First-principles data

## trigonal Br6 Rb1 Sc1 V1 (P-31c)
r²SCAN+U+rVV10 results
hole mass (in the ab plane): 37 m_e